Formula, Space group, Case, Theory, Remark, Result
FeFrF₆, "R3̄m, no. 166", -, LDA, -, maximum spin magnetic moment on a single atom 2.236 Bohr magnetons
Sn2SeS3, R-3m, "+2.4% biaxial strain in the (0001) plane, other dimensions held", DD-r²SCANH, -, calculated minimum direct band gap 1.875 eV
Ag₃CuNa₂Cl₆, "C2, no. 5", biaxially strained by -1.2% in the (100) plane, PBEsol, -, lowest q = 0 optical phonon frequency ν_opt (minus sign if imaginary) 21.13 cm-1
ZnInF5, C2/c, -, PBEsol, -, average high-frequency dielectric constant 2.522; mean long-wavelength refractive index 1.588
Li₂MgSiTe₄, "I4̄2m, no. 121", "ε_[100] = -1%, uniaxial", MACE-MPA-0 (machine-learned potential), -, "E(ε) − E(0) 0.201 meV/atom; σ (uniaxial, tension positive) -0.205 GPa"
ordered Mg₀.₅Zn₀.₅S, "P4̄m2, no. 115", -, PBEsol, -, formation enthalpy -1.10 eV atom⁻¹
InBSb₂, "R3m, no. 160", -, SevenNet-l3i5 (machine-learned potential), -, Hill-averaged shear modulus G_H 7.95 GPa; Hill-averaged Young's modulus 22.54 GPa; C11 76.72 GPa; C12 39.23 GPa; C13 27.15 GPa; C33 76.05 GPa
CoLaGe₃, "I4mm, no. 107", -, r2SCAN, -, average DOS within approximately ±0.2 eV of the Fermi level 0.354 states/eV per atom
B4Al3Sb4As3, R3m, -, MACE-MPA-0 (machine-learned potential), -, Hill-averaged shear modulus G_H 34.36 GPa; Hill-averaged Young's modulus 90.70 GPa; C11 125.5 GPa; C12 56.19 GPa; C13 57.99 GPa; C33 166.2 GPa
IrAsTe, Pmn21, -, r2SCAN, -, compression modulus 145 GPa
SnHfZn₂O₆, "P2₁/c, no. 14", -, MACE-MPA-0 (machine-learned potential), -, Hill-averaged shear modulus G_H 83.06 GPa; Hill-averaged Young's modulus 215.5 GPa; largest normal-mode wavenumber at the simulation cell's Brillouin-zone center 703.7 cm-1; ν (Hill average) 0.297; polycrystalline longitudinal sound velocity 6.167 km/s; S-wave velocity of the polycrystalline material 3.314 km/s
ordered KBr₀.₅I₀.₅, "R3̄m, no. 166", -, RS-DDH, -, calculated minimum direct band gap 6.218 eV
HgNa₂GeSSe₃, "Cm, no. 8", -, HSE06, -, calculated E_gap 1.40 eV
ordered HfAuIn₀.₂₅Ga₀.₇₅, "P4̄3m, no. 215", at 2 GPa, r2SCAN, -, volume per atom 20.3 Å^3/atom
ordered NaIn₀.₅Ga₀.₅Se₂, "I4̄, no. 82", -, PET-OMat-S (machine-learned potential), -, lowest q = 0 optical phonon frequency ν_opt (minus sign if imaginary) 49.50 cm-1
AgK₂Sb, "Cmcm, no. 63", "[100] axis strained by -2.25%, remaining dimensions unchanged", r2SCAN, -, low-frequency dielectric constant 10.5
Au4ZnGe2, P4/mmm, -, PBEsol, -, lowest q = 0 optical phonon frequency ν_opt (minus sign if imaginary) 17.66 cm-1
WSi₅C₆, "P3m1, no. 156", -, PBEsol, -, compression modulus 227 GPa
SnTlAgCl₅F, "P1, no. 1", -, r2SCAN, doubtful, harmonic mean of the directional hole effective masses 6.013 mₑ
KGeP, P3m1, -, PBEsol on HSE06 bands+SOC, -, "μ_n (directional avg., T = 300 K) 184.5 cm2/V·s; ab-plane electron mobility μ_e at T = 300 K 224.5 cm2/V·s; electron mobility μ_e in the c direction at 300 K 104.4 cm2/V·s; hole mobility at 300 K averaged over x, y and z 69.48 cm2/V·s; mobility of holes parallel to the basal plane at T = 300 K 20.57 cm2/V·s; hole mobility parallel to c at T = 300 K 167.3 cm2/V·s"
ZnCaK₂F₆, "Fm3̄m, no. 225", -, r2SCAN, -, volume per atom 15.1 Å^3/atom
Zn₄BeS₃Te₂, "R3m, no. 160", -, PBEsol, -, compression modulus 65 GPa
NiSr₂P, "Amm2, no. 38", -, LAK, -, average DOS within approximately ±0.2 eV of the Fermi level 0.707 states/eV per atom; ⟨v_F⟩ 2.342 10⁵ m/s
WHfO4, Imm2, -, r2SCAN, -, average DOS within approximately ±0.2 eV of the Fermi level 0.444 states/eV per atom